First-principles data

We ran RPBE//r2SCAN+rVV10 on the reaction SiH2Cl2(g) → SiHCl2* + H* (dissociative adsorption) at neighbouring atoms of two dimers in one row (bare Si and bare Si) on unpassivated, adsorbate-free Si(001) surface, 2×1 (periodic surface cell, 2.36 nm²) (remark: not checked against measurements) and found that its adsorption energy before reaction (negative if bound) is 0.24 eV.
We ran RPBE//r2SCAN+rVV10 on the etch step (*O)2SiF2 + H(g) → (*O)SiHF2 + *O• (H• breaking the Si-O back bond, from the Si side; once the site has reacted with 1 HF) on α-cristobalite SiO2(101) with 4.9 F per nm² (1.63 nm² cell) (remark: not checked against measurements) and found that its adsorption energy before reaction (negative if bound) is 0.07 eV and its energy change of reaction from isolated reactants to product, best site found is 1.37 eV.